Calculated properties

SiH2I adsorbed on Si-terminated C54-TiSi2(111) precovered with 15.4 F per nm², 1.36 nm² cell / rev-vdW-DF2 (remark: the surface itself rearranges; the layer rearranges into a lower form than its reference; an adsorbed state may be short-lived; the layer has a lower arrangement that the search missed; may include a further rebuilding of the surface) / shortest bond from adsorbate Si to surface Si: 2.44 Å / longest Si-H bond length within the adsorbate: 1.49 Å / Si-I bond length within the adsorbate: 2.44 Å
SiH3SiH2SiH2 on Co/Si-terminated CoSi(100) with 3.2 Me-amd nm⁻² preadsorbed, 1.56 nm² cell, Me-amd: N,N'-dimethylacetamidinate / rev-vdW-DF2 (remark: the layer has a lower arrangement that the search missed) / shortest bond from adsorbate Si to surface Si: 2.30 Å / shortest bond from adsorbate Si to surface Co: 2.38 Å / shortest bond from adsorbate H to surface Co: 1.61 Å / longest Si-H bond length within the adsorbate: 1.67 Å / longest Si-Si bond length within the adsorbate: 2.38 Å
SiH3SiHSiH3/CO-covered tetragonal WSi2(112) (Si-terminated, 9.6 CO/nm²), 1.24 nm² surface supercell / rev-vdW-DF2 (remark: the surface itself rearranges; the layer rearranges into a lower form than its reference; the layer has a lower arrangement that the search missed; the search may have missed a lower arrangement of the layer; may include a further rebuilding of the surface; the layer is metastable) / shortest bond from adsorbate Si to surface Si: 2.42 Å / longest Si-H bond length within the adsorbate: 1.50 Å / longest Si-Si bond length within the adsorbate: 2.36 Å